Crystal  Symmetry  Case  Theory  Remark  Result
SnGeSi6  Pmm2  C substituting for Ge, 1 in 4  LDA  doubtful: it includes the strain energy of another functional's geometry  substitution energy 1.62 eV
VMn₂Al₅ (100) surface  I4/mmm  5.7 Å thick film  r2SCAN  doubtful  net moment 0.84 μB/atom
Fe₈Zn (100) surface  I4/mmm  8.4 Å thick film  optPBE-vdW  doubtful: it includes the strain energy of another functional's geometry  surface energy 2.55 J/m2
Ta₂CN (112̄0) surface  P6̄m2  4.5 Å thick film  PET-OMAD-S (machine-learned potential)  -  surface energy 2.91 J/m2
ordered Sn₀.₁₂₅Ge₀.₇₅Si₀.₁₂₅  Cm  Vac_{Ge}× (site 10 of 12), 48-atom supercell, elemental reference states  PBEsol  doubtful: it relaxed to a cell whose proportions differ from the given one's by over 8%  defect formation energy 0.69 eV
ScRh3C  Pm-3m  -  r2SCAN  -  computed gap between filled and empty levels 0.000 eV
ordered Cd₀.₄Hg₀.₆S₀.₆Se₀.₄  Imm2  Sb_{Se} (site 2 of 2), 1 out of 6  TM  doubtful: it includes the strain energy of another functional's geometry  substitution energy 1.82 eV
La₃B₂N₄  Immm  O_{N}, 1 out of 16  PBEsol  -  density of states within about 0.4 eV of the Fermi level 0.159 states/eV per atom